compound  theory  remark  electronic dielectric constant  static dielectric constant
amorphous Al65Pb25Si10 oxide  r2SCAN+rVV10  a learned potential made the glass  3.26  11.5